Computed values

## AuCu2Sn [Amm2], neutral gold vacancy, 32-atom simulation cell, with respect to the elemental phases
DFT (PBE) results
defect formation enthalpy ΔHf: 0.21 eV

## GaAlNAs [P3m1], neutral As vacancy, 36-atom cell, from the pure elements
SevenNet-l3i5 (machine-learned potential) results
defect formation enthalpy ΔHf: -0.29 eV

## CuPt-ordered Ga0.5Al0.5As, neutral interstitial fluorine, 28-atom simulation cell, with respect to the elemental phases
DFT (PBEsol) results
defect formation enthalpy ΔHf: -2.39 eV

## In3Ga4As7 [Cm], neutral gallium antisite on the indium site (site 2 of 3), 42-atom simulation cell, with respect to the elemental phases
DFT-LDA results
remark: doubtful: it includes the strain energy of another functional's geometry
defect formation enthalpy ΔHf: -0.02 eV

## ordered SnS1.25Te0.75 [Cm], neutral tellurium antisite on the tin site (site 1 of 3), 24-atom simulation cell, with respect to the elemental phases
DFT (PBEsol) results
defect formation enthalpy ΔHf: 0.88 eV

## TiCoNi2Si2 [Pmc21], neutral Co vacancy, 24-atom cell, from the pure elements
DFT-LDA results
defect formation enthalpy ΔHf: 1.68 eV

## ScZnInO4 [R3m], neutral scandium vacancy, 28-atom simulation cell, with respect to the elemental phases
DFT (PBEsol) results
defect formation enthalpy ΔHf: 12.31 eV

## TaWMoN3 [P3m1], neutral Mo vacancy, 24-atom cell, from the pure elements
MACE-MPA-0 (machine-learned potential) results
defect formation enthalpy ΔHf: 0.76 eV

## AgAl [P-6m2], neutral silver vacancy, 36-atom supercell, Al-rich conditions
PET-OMat-S (machine-learned potential) results
defect formation enthalpy ΔHf: 0.38 eV

## Na3Cu5O4 [Cm], neutral O vacancy (next to 2 Cu), 24-atom cell, from the pure elements
DFT (PBEsol) results
defect formation enthalpy ΔHf: 3.85 eV

## Mo3ReTe8 [Pmm2], neutral molybdenum vacancy (site 3 of 3), 24-atom simulation cell, with respect to the elemental phases
rVV10 results
defect formation enthalpy ΔHf: 2.56 eV

## CsO2 (caesium superoxide) [I4/mmm], neutral interstitial carbon, Cs-rich chemical potentials, 24 atoms per supercell, biaxial ε∥ = -2% in (001)
AM05 results
remark: doubtful: it includes the strain energy of another functional's geometry
defect formation enthalpy ΔHf: -4.31 eV

## Cd2SnGeO6 [R3], neutral Cd vacancy (site 2 of 2), 40-atom cell, from the pure elements
DFT (r2SCAN) results
defect formation enthalpy ΔHf: 5.82 eV

## ordered Hf0.25Zr0.75O2 [Immm], neutral oxygen vacancy (site 3 of 3), 24-atom simulation cell, with respect to the elemental phases
WC results
remark: doubtful: it includes the strain energy of another functional's geometry
defect formation enthalpy ΔHf: 6.93 eV

## ordered CdSi0.5Ge0.5As2 [I-4], neutral arsenic antisite on the cadmium site (site 1 of 2), 32-atom simulation cell, with respect to the elemental phases
DFT (r2SCAN) results
defect formation enthalpy ΔHf: 2.20 eV

## TaWSSe3 [P3m1], neutral selenium vacancy (site 2 of 3), 24-atom simulation cell, with respect to the elemental phases
r²SCAN+D3(BJ) results
defect formation enthalpy ΔHf: 3.68 eV